Computed values

At the HSE06 level, Be3Te2Se [Cmc21] shows a magnetic moment of 0.0 Bohr magnetons per atom.